According to r²SCAN, a Zn atom (bonded to 4 O and 1 H; to 5 O without the defect; 1.76 Å from the defect) at interstitial H (charge -1; as H on metal; nearest metals Zn at 1.6 Å, Zn at 1.8 Å, Ga at 2.8 Å, Ga at 3.0 Å and In at 3.1 Å) in a-InGaZnO₄ (cooling rate 3 K/ps) (remark: such values missed their lab check; a learned potential made the glass; usually not the lowest form at this charge) has a quadrupole coupling C_Q of ⁶⁷Zn of 20.2 MHz and a field-gradient asymmetry η of 0.57.